DFT results

monoclinic Ni₈P₂S [C2/m] / r2SCAN / hyperbolic window width: 0.00 eV / average interband ε₂ between 800 and 2500 nm: 42
tetragonal RhCoY₂ [P4/mmm] / r2SCAN / hyperbolic window width: 0.00 eV / average interband ε₂ between 800 and 2500 nm: 45
ZnIn2Bi [P4/mmm] / r²SCAN+rVV10 / hyperbolic window width: 0.00 eV / average interband ε₂ between 800 and 2500 nm: 79
tetragonal Ni₄Co₃ [I4/mmm] / r2SCAN / hyperbolic window width: 0.00 eV / average interband ε₂ between 800 and 2500 nm: 40
orthorhombic MoVZr [Imma] / r2SCAN / hyperbolic window width: 0.00 eV / average interband ε₂ between 800 and 2500 nm: 48
rhombohedral ZnTi₂N [R3̄m] / r2SCAN / hyperbolic window width: 0.00 eV / average interband ε₂ between 800 and 2500 nm: 27
Ca2CuAl2 [Immm] / r2SCAN / hyperbolic window width: 0.00 eV / average interband ε₂ between 800 and 2500 nm: 31
Ca2In [Pnma] / r2SCAN / hyperbolic window width: 0.00 eV / average interband ε₂ between 800 and 2500 nm: 30
tetragonal GaZn₂Rh₄Mg [P4/mmm] / r2SCAN / hyperbolic window width: 0.00 eV / average interband ε₂ between 800 and 2500 nm: 17
hexagonal PtZr₆Si₂ [P6̄2m] / r2SCAN / hyperbolic window width: 0.00 eV / average interband ε₂ between 800 and 2500 nm: 38
CuAuSb4 [P21/c] / r2SCAN / hyperbolic window width: 0.00 eV / average interband ε₂ between 800 and 2500 nm: 46
Sc4MgPdGa2 [R-3m] / r2SCAN / hyperbolic window width: 0.00 eV / average interband ε₂ between 800 and 2500 nm: 30
monoclinic Zn₈Rh₃ [C2/m] / r2SCAN / hyperbolic window width: 0.00 eV / average interband ε₂ between 800 and 2500 nm: 33
hexagonal PbPdYb [P6̄2m] / r2SCAN / hyperbolic window width: 0.00 eV / average interband ε₂ between 800 and 2500 nm: 35
rhombohedral RhThH₆ [R3̄m] / r2SCAN / hyperbolic window width: 0.00 eV / average interband ε₂ between 800 and 2500 nm: 8.6
orthorhombic Ag₁₀Pd₂Sr [Fmmm] / r2SCAN / hyperbolic window width: 0.00 eV / average interband ε₂ between 800 and 2500 nm: 34
ErNi4As2 [P42/mnm] / r2SCAN / hyperbolic window width: 0.00 eV / average interband ε₂ between 800 and 2500 nm: 41
TiMo15 [Cmmm] / r2SCAN / hyperbolic window width: 0.00 eV / average interband ε₂ between 800 and 2500 nm: 33
Sc6Pd5In [Immm] / r2SCAN / hyperbolic window width: 0.00 eV / average interband ε₂ between 800 and 2500 nm: 20
Ti3TaRh [C2/m] / r2SCAN / hyperbolic window width: 0.00 eV / average interband ε₂ between 800 and 2500 nm: 49
orthorhombic Pt₂RhY₅ [Pbam] / r2SCAN / hyperbolic window width: 0.00 eV / average interband ε₂ between 800 and 2500 nm: 39
monoclinic Y₆C₂AsS₃ [C2/m] / r2SCAN / hyperbolic window width: 0.00 eV / average interband ε₂ between 800 and 2500 nm: 0.85
CaAu8Al4 [I4/mmm] / r2SCAN / hyperbolic window width: 0.00 eV / average interband ε₂ between 800 and 2500 nm: 53
orthorhombic FeMn₃ [Immm] / r2SCAN / hyperbolic window width: 0.00 eV / average interband ε₂ between 800 and 2500 nm: 43
CaRh2IrC [P4/mmm] / r2SCAN / hyperbolic window width: 0.00 eV / average interband ε₂ between 800 and 2500 nm: 23
orthorhombic Al₅Ca₃ [Cmcm] / r2SCAN / hyperbolic window width: 0.00 eV / average interband ε₂ between 800 and 2500 nm: 32
La2IrGa [P21/m] / r2SCAN / hyperbolic window width: 0.00 eV / average interband ε₂ between 800 and 2500 nm: 45
tetragonal Ir₂ZrCa [P4/mmm] / r2SCAN / hyperbolic window width: 0.00 eV / average interband ε₂ between 800 and 2500 nm: 39
Sc2PdZn3 [Fmmm] / r2SCAN / hyperbolic window width: 0.00 eV / average interband ε₂ between 800 and 2500 nm: 41
monoclinic Sn₂Pd₂Sr [P2₁/m] / r2SCAN / hyperbolic window width: 0.00 eV / average interband ε₂ between 800 and 2500 nm: 38
hexagonal GaCu₆Ge [P6̄m2] / r2SCAN / hyperbolic window width: 0.00 eV / average interband ε₂ between 800 and 2500 nm: 27
monoclinic Zn₁₁AuMg [C2/m] / r2SCAN / hyperbolic window width: 0.00 eV / average interband ε₂ between 800 and 2500 nm: 73